Simulation summary

Within r²SCAN, a neutral magnesium monovacancy (V_Mg) in Ag3Mg2La3LiAs6 [P31m] is found to have a M_tot(with vacancy) − M_tot(pristine) of 0.00 μB. Within r²SCAN, a neutral O vacancy in Ag2Sb2O7 [Fd-3m] is found to have a M_tot(with vacancy) − M_tot(pristine) of 0.14 μB. Within r²SCAN, a neutral O vacancy in Ag8Ru8O27 [P1] is found to have a M_tot(with vacancy) − M_tot(pristine) of 0.72 μB. A neutral O vacancy in La8Sc3Al4HfO24 [P4/m] was studied in r²SCAN, where its M_tot(with vacancy) − M_tot(pristine) equals 1.03 μB. Within r²SCAN, a neutral gallium monovacancy (V_Ga) in ZnGaBr3 (zinc gallium bromide) [P2_1/c] is found to have a M_tot(with vacancy) − M_tot(pristine) of 1 μB. A neutral oxygen monovacancy (V_O) in HfPbSr2Si2O10 [P-1] was studied in r²SCAN, where its M_tot(with vacancy) − M_tot(pristine) equals 0.00 μB. A neutral N vacancy in Li2TiN2 [I41/acd] was studied in r²SCAN, where its M_tot(with vacancy) − M_tot(pristine) equals 1 μB. A neutral nitrogen monovacancy (V_N) in RbB4CN3 [P6_3/mmc] was studied in r²SCAN, where its M_tot(with vacancy) − M_tot(pristine) equals 0.98 μB.